When a two-dimensional (2D) nanosheet of P-gold monobromide (layer count 3) is calculated with LDA, the ionization potential is 5.29 eV.
When Cd on the In site (Cd_{In}) in a sheet of InGaSe2 (with 25% cadmium) is calculated with HSE06 (remark: doubtful), the ionization potential is 6.58 eV.
We ran LDA on a ScZnAlO4(11-20) slab [R3m] (6.4 Å thin film) and found that its ionization potential is 6.37 eV.
We ran PBEsol on a sheet of InSe and found that its ionization potential is 5.27 eV.
When the (010) surface of SiGe2N4 [P21/m] (7.6 Å film) is calculated with PBE0@PBE, the ionization potential is 7.14 eV.
We ran PBE+D3(BJ) on a two-dimensional (2D) nanosheet of Hf2TiSnS8 [Pm] (1 monolayer) and found that its ionization potential is 6.36 eV.
We ran PBE on a two-dimensional (2D) nanosheet of antimony sulfide [Pnma] (layer count 2) and found that its ionization potential is 5.51 eV.
When an In3As2Sb(11-20) slab [P3m1] (6.6 Å thin film) is calculated with PBE, the ionization potential is 4.68 eV.
When a sheet of InSbSeSTe is calculated with PBEsol (remark: doubtful), the ionization potential is 5.76 eV.
We ran r2SCAN+rVV10 on a two-dimensional (2D) nanosheet of GeBi2Se2Te2 [R3m] (1 monolayer) (remark: doubtful) and found that its ionization potential is 6.11 eV.
When a two-dimensional (2D) nanosheet of Hf2Sn2S3Se5 [Cm] (1 monolayer) is calculated with r2SCAN+rVV10, the ionization potential is 6.36 eV.
When a hexagonal-diamond germanium(0001) slab (H-terminated 9.9 Å slab) is calculated with rSCAN, the ionization potential is 4.47 eV.
When a CdZnSeTe(11-20) slab [R3m] (8.8 Å thin film) is calculated with PBE+D3, the ionization potential is 5.35 eV.
When a two-dimensional (2D) nanosheet of Hf3ZrS5Se3 [Pm] (1 monolayer) is calculated with r2SCAN+D3(BJ), the ionization potential is 6.23 eV.
When a sheet of Ge2SbScSe5 [P3m1] (1 layer) is calculated with rev-vdW-DF2 (remark: doubtful), the ionization potential is 5.11 eV.
We ran PBE+D4 on an InGaN2(11-20) slab [P3m1] (5.0 Å thin film) and found that its ionization potential is 5.30 eV.
When a MgZn2Te3(11-20) slab [P3m1] (8.7 Å thin film) is calculated with HSE06@PBE, the ionization potential is 5.89 eV.
When a two-dimensional (2D) nanosheet of InTeI [P2_1/c] (layer count 2) is calculated with r2SCAN+D3(BJ), the ionization potential is 6.35 eV.
We ran HSE06 on a neutral Sn-on-S antisite defect (Sn_{S}) in a sheet of tin(IV) sulfide (36-atom simulation cell) (remark: doubtful) and found that its ionization potential is 5.95 eV.
We ran LDA on a sheet of Sn2SSe [Amm2] (1 layer) (remark: doubtful) and found that its ionization potential is 4.49 eV.
We ran PBE+D4 on the (10-10) surface of wurtzite GaN [P63mc] (5.5 Å film) and found that its ionization potential is 5.70 eV. In the lab, GaN (P63mc) shows an ionisation energy of 7.5 eV (p-type; sum of electron affinity and band gap).
We ran PBEsol on a Li2GaAlO4(010) slab [C2/m] (7.1 Å thin film) and found that its ionization potential is 5.84 eV.
When a lithium indium selenide(010) slab [Pna2_1] (4.2 Å thin film) is calculated with r²SCAN, the ionization potential is 6.42 eV.
We ran PBE on a film, in (001) orientation, of hafnia (about 10 Å thick, with sulfur in place of the outermost oxygen) and found that its ionization potential is 7.15 eV.